{"formula": "amorphous In-Ga-Zn oxide (In:Ga:Zn = 2:1:1)", "case": "In atom (bonded to 6 O; 3.97 Å from the defect) at an O vacancy (charge +2; the missing O was bonded to 2 Ga and 1 Zn; nearest metals Zn at 2.0 Å, Ga at 2.2 Å, Ga at 2.3 Å, Ga at 2.5 Å and Ga at 3.3 Å)", "xc": "r2SCAN meta-GGA", "remark": "such values missed their lab check, which had only other elements; a learned potential made the glass", "quadrupole coupling C_Q of ¹¹⁵In [MHz]": 206, "field-gradient asymmetry η": 0.84}
{"formula": "amorphous multicomponent oxide with In, Ga and Zn cations in a mole ratio of 2:1:2", "case": "In atom (bonded to 5 O; 3.92 Å from the defect) at an O vacancy holding one H (charge -1; as H on metal; the missing O was bonded to 3 In; nearest metals In at 2.1 Å, In at 2.1 Å, In at 2.2 Å, Ga at 3.3 Å and In at 3.3 Å)", "xc": "r2SCAN meta-GGA", "remark": "such values missed their lab check, which had only other elements; a learned potential made the glass; metals trap two of the electrons, and in HSE06 such forms are almost never as stable as charge +1", "quadrupole coupling C_Q of ¹¹⁵In [MHz]": 346, "field-gradient asymmetry η": 0.55}
{"formula": "InGaZnO4 (amorphous, low density, 4.75 g/cm³)", "case": "In atom (bonded to 5 O; 3.95 Å from the defect) at an O vacancy holding two H (charge 0; as two H on metals; the missing O was bonded to 1 In and 3 Zn; nearest metals Zn at 1.9 Å, In at 2.0 Å, Zn at 2.1 Å, Zn at 2.9 Å and Zn at 3.1 Å)", "xc": "LAK on r2SCAN geometries", "remark": "such values missed their lab check, which had only other elements; a learned potential made the glass", "quadrupole coupling C_Q of ¹¹⁵In [MHz]": -139}
{"formula": "amorphous multicomponent oxide with In, Ga and Zn cations in a mole ratio of 4:1:1", "case": "In atom (bonded to 6 O and 1 H; to 6 O without the defect; 2.05 Å from the defect) at interstitial H (charge -1; as H on metal; nearest metals In at 1.7 Å, In at 2.1 Å, In at 3.1 Å, Ga at 3.2 Å and Ga at 3.4 Å)", "xc": "LAK on r2SCAN geometries", "remark": "such values missed their lab check, which had only other elements; a learned potential made the glass; usually not the lowest form at this charge", "quadrupole coupling C_Q of ¹¹⁵In [MHz]": -193}